Calculated properties

* S2Sb6Se2Te5 (space group C2/m), As_Se defect, dopant: As, 25%: r²SCAN+D3(BJ) lattice constant b 4.186 Å, lattice constant c 10.39 Å, mean distance from the doped site to its 6 nearest neighbours 2.954 Å, change in volume per atom -0.216 %